scission of surface-bound CH3C into surface-bound CH3 and a carbon adatom on the Al/Rh termination of RhAl(110) | r2SCAN+rVV10//rev-vdW-DF2 (remark: not checked against measurements) | reaction energy (each species adsorbed separately) 1.08 eV
a-Si3N4 slab terminated by NH2 (4.3 nm⁻²) and NH (4.3 nm⁻²), reaction N-H* + AlEt3 → N-AlEt2* + C2H6 (AlEt3 = triethylaluminium), 1.16 nm² cell | ωB97M-V//r2SCAN+rVV10 (remark: not checked against measurements; its edge-sharing tetrahedra may be unusually reactive; one patch of a glass that a learned potential made; the slab has a lower form) | reaction energy (from the separated reactants to the adsorbed products) -1.99 eV | reaction energy (from the separated reactants to the separated products) -1.72 eV | reaction energy (from the separated reactants to the separated products, with the surface annealed) -2.41 eV | desorption energy of the gaseous product 0.27 eV
bare Cu(111) surface, reaction C5H7O2* + H2O → Hacac + OH* at a full inhibitor layer of acetylacetone (enol) (bound by Hacac → C5H7O2* + ½ H2; 2.7 per nm²), 1.48 nm² cell | optB88-vdW//r2SCAN+rVV10 (remark: r2SCAN+rVV10 missed its lab check on layers' densities and losses) | reaction energy (from the separated reactants to the separated products) 0.67 eV
CH3CHCH* dissociation to CH3CCH* + H* on the Al3Sc(111) surface exposing both Al and Sc | rev-vdW-DF2 (remark: not checked against measurements) | reaction energy (each species adsorbed separately) -0.30 eV
decomposition of surface-bound MoBr4 to surface-bound MoBr3 and Br on Mo(110) already carrying 5.3 Br adatoms per nm², 1.12 nm² cell | RPBE//rev-vdW-DF2 (remark: this method puts whole depositions too far uphill; it may split as it lands; the layer rearranges into a higher form than its reference, and a lower one may exist) | reaction energy (each species adsorbed separately) -1.00 eV
CoAl(110), Al/Co-terminated: C2H6* → 2 CH3* | r2SCAN+rVV10//rev-vdW-DF2 (remark: not checked against measurements; the slab's lower magnetic state isn't used) | reaction energy (each species adsorbed separately) -0.50 eV
amorphous SiO2 with 4.1 OH per nm², reaction Ru(tmm)(CO)3 → Ru(tmm)(CO)2* + CO (Ru(tmm)(CO)3 = tricarbonyl(trimethylenemethane)ruthenium) at a full inhibitor layer of HCOOH (bound by HCOOH + OH* → CHO2* + H2O; 4.1 per nm²), 1.45 nm² cell | r2SCAN+rVV10 (remark: not checked against measurements; one patch of a glass that a learned potential made; the slab has a lower form) | reaction energy (from the separated reactants to the adsorbed products) 1.18 eV
bare W(110), reaction SiMe3(OMe) → C4H11OSi* + H* (by C-H scission; SiMe3(OMe) = methoxytrimethylsilane), 1.13 nm² cell | r2SCAN+rVV10 (remark: not checked against measurements) | reaction energy (from the separated reactants to the adsorbed products, with the surface annealed) -2.31 eV
the reaction TiI3* → TiI2* + I* on N/Ti-terminated TiN(100) | optB88-vdW//rev-vdW-DF2 (remark: this method puts whole depositions too far uphill) | reaction energy (each species adsorbed separately) 0.39 eV
reaction Ti(CH3CH(CH3)O)2* → Ti(CH3CH(CH3)O)* + CH3CH(CH3)O* on Si-terminated C54-TiSi2(111) | rev-vdW-DF2 (remark: this method puts whole depositions too far uphill) | reaction energy (each species adsorbed separately) 0.04 eV
reaction Ta(CH3)2* + H* → Ta(CH3)* + CH4* on Al-terminated Al3Ta(110) | RPBE//rev-vdW-DF2 (remark: this method puts whole depositions too far uphill) | reaction energy (each species adsorbed separately) -0.20 eV
dissociation of adsorbed CH3C(O)CHCCHCH into adsorbed CH3C(O)CHCCHC and H on Ir(111) | optB88-vdW//rev-vdW-DF2 (remark: not checked against measurements) | reaction energy (each species adsorbed separately) 0.10 eV
bare Ru(0001) surface, reaction [C6H15O3Si]* + Hf(OtBu)4 → OtBu* + [C6H15O3Si]Hf(OtBu)3* (Hf(OtBu)4 = tetrakis(tert-butoxo)hafnium) at a full inhibitor layer of trimethoxy(propyl)silane (bound by Si(nPr)(OMe)3 → SiC6H15O3* + ½ H2; 1.9 per nm²), less one molecule per cell,, 1.57 nm² cell | r2SCAN+rVV10 (remark: not checked against measurements; other bonds change too) | reaction energy (from the separated reactants to the adsorbed products) -1.97 eV
porous low-k organosilicate glass (SiCOH) with two methyl groups per three Si atoms (simulated as Si27C18O45H54), reaction Si-O + HF → Si-F + H-O of one molecule with one Si-O bond, at one 1.64 Å bond picked for a low transition state, with the attacked Si bonded to 3 O and 1 C, and the leaving O to 2 Si at an angle of 128° to the bond | PBE0-D3(BJ) on r2SCAN+rVV10 geometries (remark: the same calculation in r2SCAN+rVV10 missed its lab check on reaction energies; the glass is a bond-switching model) | reaction energy (from the free gas and the empty glass, negative if favourable) -0.56 eV
otherwise clean Si(001)-2×1, with its top two layers of Ge, reaction Cl* + H* → HCl(g) (recombinative desorption) at the two atoms of one dimer (Ge-Cl and Ge-H), 2.36 nm² cell | RPBE//r2SCAN+rVV10 (remark: not checked against measurements) | reaction energy (to the separated products) 1.24 eV | reaction energy (to the adsorbed products, before desorption) 1.28 eV | desorption energy of the gaseous product -0.04 eV
a-WO3 surface (4.1 OH nm⁻²) representing the native oxide of tungsten, reaction Ru(tmm)(CO)3 → C7H5O3Ru* + H* (by C-H scission; Ru(tmm)(CO)3 = tricarbonyl(trimethylenemethane)ruthenium), 1.46 nm² cell | ωB97M-V//r2SCAN+rVV10 (remark: not checked against measurements; one patch of a glass that a learned potential made) | reaction energy (from the separated reactants to the adsorbed products) 0.68 eV
reaction Hhfac* → hfac* + H* on Al-terminated θ-CuAl2(001), Hhfac: hexafluoroacetylacetone (enol), hfac: hexafluoroacetylacetonate | RPBE//rev-vdW-DF2 (remark: not checked against measurements; the surface itself rearranges) | reaction energy (each species adsorbed separately) -0.57 eV
Cl-covered Rh(111) (1.0 Cl atoms per nm² on the terrace), etch step *RhCl + *Cl → RhCl2(g) (the Rh is an adatom, and takes Cl from the terrace), 0.99 nm² cell | rev-vdW-DF2//r2SCAN+rVV10 (remark: not checked against measurements; its electronic state is in doubt; r2SCAN+rVV10's magnetism here may be an artefact) | reaction energy (to the adsorbed products, before desorption) -0.17 eV
otherwise clean Si(001)-2x1 strained in plane by −3.0%, reaction H* + H* → H2(g) (recombinative desorption) at the two atoms of one dimer (Si-H and Si-H), 2.22 nm² cell | rev-vdW-DF2//r2SCAN+rVV10 (remark: not checked against measurements) | reaction energy (to the separated products) 1.75 eV | reaction energy (to the adsorbed products, before desorption) 1.67 eV | desorption energy of the gaseous product 0.08 eV
reaction cyclo[CH2CH2CH2CHCHCH]* → chd* + H* on Ru/Si-terminated CsCl-type RuSi(110), chd: 1,3-cyclohexadiene | rev-vdW-DF2 (remark: not checked against measurements) | reaction energy (each species adsorbed separately) -0.03 eV
dissociation of adsorbed CH3CO into adsorbed CH2CO and H on Co(0001) | r2SCAN+rVV10//rev-vdW-DF2 (remark: not checked against measurements) | reaction energy (each species adsorbed separately) 0.20 eV
amorphous HfO2 with 6.7 OH per nm², reaction [C5H7O2]* + HfCp(NMe2)3 → NMe2* + [C5H7O2]Hf(C5H5)(NMe2)2* (HfCp(NMe2)3 = (cyclopentadienyl)tris(dimethylamido)hafnium) at a full inhibitor layer of acetylacetone (enol) (bound by Hacac + OH* → C5H7O2* + H2O; 3.3 per nm²), 1.19 nm² cell | rev-vdW-DF2//r2SCAN+rVV10 (remark: not checked against measurements; one patch of a glass that a learned potential made) | reaction energy (from the separated reactants to the adsorbed products) 0.56 eV
a-Al2O3 with a surface OH coverage of 7.2 per nm², reaction Ru(tmm)(CO)3 → Ru(tmm)(CO)2* + CO (Ru(tmm)(CO)3 = tricarbonyl(trimethylenemethane)ruthenium) at a full inhibitor layer of (dimethylamino)trimethylsilane (bound by SiMe3(NMe2) + H* → SiC3H9* + C2H7N; 2.7 per nm²), 1.11 nm² cell | ωB97M-V//r2SCAN+rVV10 (remark: not checked against measurements; one patch of a glass that a learned potential made; the slab has a lower form) | reaction energy (from the separated reactants to the separated products) 1.63 eV
otherwise clean GaN(10-10) surface, reaction Cl* + H* → HCl(g) (recombinative desorption) at two top atoms that surface each other across a trough (Ga-Cl and N-H), 1.32 nm² cell | ωB97M-V//r2SCAN+rVV10 (remark: not checked against measurements) | reaction energy (to the separated products) 2.91 eV